According to one-shot HSE06 on r2SCAN+rVV10 orbitals and geometries, a free-standing (110) film of 6 cation layers cut from α-PbO2-type (Pbcn) TiO2 (indexed on a 4.5 × 5.5 × 4.9 Å cell, bare) (remark: not checked against measurements; these methods wrongly put other TiO2 phases below rutile) has a formation energy from the bulk rutile polymorph (P42/mnm) of 175.4 meV per cation and a ΔE_bulk of the parent crystal vs. rutile (P42/mnm) of -8.7 meV per cation.